Computed values

A sheet of Sn₂SeTe (under an in-plane biaxial strain of -1%) was studied in LDA, where its ionization potential equals 4.40 eV.

tetragonal AgCdPS₄ (space group I4̄) was studied in TPSS, where its mean electron effective mass equals 0.28 electron masses.

V2Bi5O12 (space group C2/m) (spins ferromagnetic) was studied in r2SCAN, where its theoretical band gap equals 0.57 eV.

Within r2SCANh, rhombohedral Sc₂MnTiO₆ (space group R3) is found to have a theoretical band gap of 2.90 eV.